Calculations on a (11$\bar{2}$0)-oriented TaTiSi$_2$ surface (R$\bar{3}$m) (7.1 Å film) with GGA-PBEsol yield a surface energy of 2.06 J/m2.
Calculations on Ta$_6$Nb$_5$ (C2/m) with PET-OMAD-S (machine-learned potential) yield a volume of 17.6 Å³/atom.
Calculations on HfTiNbPd (P4mm) with GGA-PBEsol yield an elastic Debye temperature of 292.4 K.
Calculations on TiTa$_4$ (R$\bar{3}$m) with r²SCAN yield a lattice constant a of 4.667 Å and a lattice constant c of 14.20 Å.
With r²SCAN, we obtain for TaW (P4/nmm) a density of states within about 0.4 eV of the Fermi level of 0.706 states/eV per atom.
Calculations on neutral ruthenium on the tungsten site in WRu$_3$Ge$_4$ (R3) (32-atom cell) with optB88-vdW yield a density of states within about 0.4 eV of the Fermi level of 0.621 states/eV per atom.
Calculations on substitutional ruthenium on the tantalum site (3-fold site) in hexagonal perovskite Ba$_5$Ta$_4$O$_{15}$ (1 in 4) with HISS yield a calculated widest gap near the Fermi level of 3.714 eV, a calculated gap between filled and empty levels of 3.714 eV, a net spin moment of the cell of 3 μB and a largest spin moment on one atom of 1.657 μB. As measured, undoped Ba5Ta4O15 (hexagonal layered perovskite, P-3m1) has an optical gap of 3.97 eV (powder, 298 K, UV-vis diffuse reflectance).
Calculations on a (10$\bar{1}$1)-oriented FeRh$_4$Si$_2$ surface (R$\bar{3}$m) (3.5 Å film) with rMS-RPBEl yield a work function of 4.32 eV.
Calculations on a neutral platinum monovacancy (8-fold site) in BaPt$_4$Al$_6$ (P$\bar{6}$m2) (33-atom cell, from the pure elements) with MACE-MPA-0 (machine-learned potential) yield a formation energy of 2.67 eV.
With HSE, we obtain for a (100)-oriented ordered Hf$_{0.5}$Ti$_{0.5}$Ni surface (P2$_1$/m) (4.7 Å film) a calculated band gap of 0.00 eV.
Calculations on a neutral Zr vacancy (site 1 of 2) in La4Zr3O12 (R-3) (38-atom cell) with TM yield a net spin moment of the cell of 4 μB and a largest spin moment on one atom of 0.516 μB.
With r2SCAN+SOC, we obtain for the (001) surface of CaPtSi (P213) (6.3 Å film) a work function of 3.84 eV.
Calculations on a (11$\bar{2}$0)-oriented LuTlPo$_2$ surface (R$\bar{3}$m) (4.4 Å film) with WC yield an ionization potential of 5.08 eV.
Calculations on a (11$\bar{2}$0)-oriented CsYCdBr$_6$ surface (P312) (7.2 Å film) with r²SCAN yield an ionization potential of 7.02 eV.
Calculations on a (101)-cut slab of TaCu$_5$ (about 10 Å thick ({301} on the underlying tetragonal axes), with Pt for the outermost Cu) with HSE yield a density of states within about 0.2 eV of the Fermi level of 0.337 states/eV per atom.
Calculations on a neutral niobium monovacancy in TaNbO$_5$ (C2) (28-atom cell, from the pure elements) with GGA-PBEsol yield a formation energy of 12.72 eV.